First-principles data

α-cristobalite SiO2(101) with 4.9 single silanols per nm², band of the O-H stretch of weakly hydrogen-bonded OH bonded to Si (the lower in wavenumber of 2 such; 2 modes per cell) at the reacting site before the step O-H* + HfCp2Me2 → O-Hf(C5H5)2Me* + CH4, 1.6 nm² cell by rev-vdW-DF2 → mean length of the bonds involved in the stretch 0.981 angstrom